Computed values

[SCAN+rVV10] BiNi2GaO6 [R3] (remark: doubtful): largest spin moment on one atom = 1.495 μB
[hybrid DFT (HSE06)] Rb2CoF6 [Fm-3m, no. 225], uniaxial strain ε = -2.4% along [001]: largest spin moment on one atom = 1.009 μB
[hybrid DFT (HSE06)] Tl2RuCl2Br4 [C2/m], -0.75% biaxial strain in the (010) plane: largest spin moment on one atom = 1.620 μB
[hybrid DFT (HSE06)] InCoGaF6 [C2, no. 5] (remark: doubtful: two programs disagree under PBEsol): largest spin moment on one atom = 2.740 μB
[WC] Ba2CoPtN [P4/mmm, no. 123], keeping the Ca2CoPtN lattice (remark: doubtful): largest spin moment on one atom = 0.000 μB
[DFT (PBEsol)] Sr2LaRuO6 [P-1, no. 2]: largest spin moment on one atom = 1.969 μB, median energy of the optical transitions = 5.750 eV
[hybrid DFT (HSE06)] CsUF6 [R-3, no. 148]: largest spin moment on one atom = 1.075 μB
[DFT (PBEsol)] Mn2Ag2AsS6 [C2/m, no. 12], opposite spins on successive (001) layers: largest spin moment on one atom = 1.643 μB, energy relative to the ferromagnetic start = 4.62 meV per Mn atom